* Al1 Mg3 Sc4 in P4/mmm: DFT (PBEsol) C33 68.88 GPa, C44 67.48 GPa, Poisson's ratio (Voigt–Reuss–Hill average) 0.262, aggregate compressional wave velocity VP 6.136 km s⁻¹, isotropic aggregate VS 3.485 km s⁻¹, Debye temperature ΘD from the average sound velocity 414.3 K
* Zr3TaC2 in P-3m1: DFT (PBEsol) C33 258.2 GPa, C44 17.79 GPa, maximum zone-centre phonon frequency ω_max of the modelled cell 630.4 1/cm, E_mix (ref. Ta2C and Zr2C, both P-3m1) 33.11 meV per atom, Poisson's ratio (Voigt–Reuss–Hill average) 0.346
* Sc3GeN in P4/mbm: DFT (PBEsol) C33 221.1 GPa, C44 73.85 GPa, Poisson's ratio (Voigt–Reuss–Hill average) 0.242, aggregate compressional wave velocity VP 7.016 km s⁻¹, isotropic aggregate VS 4.092 km s⁻¹, Debye temperature ΘD from the average sound velocity 535.5 K
* Ni1 Ru4 Zr5 in P4/mmm: DFT (PBEsol) C33 258.6 GPa, C44 60.76 GPa, Poisson's ratio (Voigt–Reuss–Hill average) 0.335, aggregate compressional wave velocity VP 5.504 km s⁻¹, isotropic aggregate VS 2.743 km s⁻¹, Debye temperature ΘD from the average sound velocity 358.5 K